HSE06 run on zinc-blende InP (F-43m), Ge on P's site, charge 0, spin 1/2, about C1 symmetry, nucleus: In with 3 P at 2.56 to 2.57 Å and 1 Ge at 2.57 Å, 2.57 Å from the atom with the most spin (remark: sensitive to the k-mesh; the isotropic part lacks core polarization) finished: ¹¹⁵In isotropic hyperfine constant = -99.7 MHz, axial hyperfine parameter b for indium-115 (with A∥ = a + 2b) = -1.40 MHz
DD-PBE0 on HSE06 geometries run on bixbyite In2O3 (Ia-3), P on O's site, charge +2, spin 1/2, about C1 symmetry, nucleus: In with 5 O at 2.11 to 2.23 Å and 1 P at 2.74 Å, 2.74 Å from the atom with the most spin (remark: this charge is never the stable one; the isotropic part lacks core polarization) finished: ¹¹⁵In isotropic hyperfine constant = -2.84 MHz, axial hyperfine parameter b for indium-115 (with A∥ = a + 2b) = 21.5 MHz